According to r²SCAN+rVV10, MnBe₂Sb in P3m1 has a largest atomic moment of 3.53 μB, a magnetisation of 0.00 T and a size of the spin polarisation at Fermi level of 11 %.
At the DFT-HSE06 level, pseudowollastonite-type BaGeO₃ in C2/c shows a calculated band gap of 5.4 eV.
At the DFT-r2SCAN level, Ac₂Ni₃O₉ in I23 shows a volume of 12 Å³ per atom.
According to DFT-HSE06, Li2MnNb2O5 in R3m has an energy of formation of -2.3 eV per atom.